HfC in P63mc / PET-OMat-S (machine-learned potential) (remark: without LO-TO splitting) / highest Γ-point phonon frequency: 633 cm⁻¹
Al2NP in P3m1, shear strain of +4.5% between the [0001] and [1-100] directions / PET-OMat-S (machine-learned potential) (remark: without LO-TO splitting) / highest Γ-point phonon frequency: 625 cm⁻¹
rock-salt CNb, 1.5 GPa / RPBE (remark: without LO-TO splitting) / highest Γ-point phonon frequency: 517 cm⁻¹; vs expt.: CNb (Fm-3m) at ambient pressure: zone-centre TO phonon 17 THz (zone-centre optical mode, TO and LO not distinguished)
ordered Mo0.25W0.75S2 in R3m / PBE+D3(BJ) (remark: without LO-TO splitting) / highest Γ-point phonon frequency: 444 cm⁻¹
HfNb4VN6 in P3m1 / MACE-MPA-0 (machine-learned potential) (remark: without LO-TO splitting) / highest Γ-point phonon frequency: 498 cm⁻¹
Ag2AuNbO4 in P-6m2 / MACE-MPA-0 (machine-learned potential) (remark: without LO-TO splitting) / highest Γ-point phonon frequency: 720 cm⁻¹
B2Mn in P6/mmm / r2SCAN (remark: not the ground state; doubtful; without LO-TO splitting) / highest Γ-point phonon frequency: 610 cm⁻¹
Hf2YZr in Pmm2 / PBEsol (remark: without LO-TO splitting) / highest Γ-point phonon frequency: 175 cm⁻¹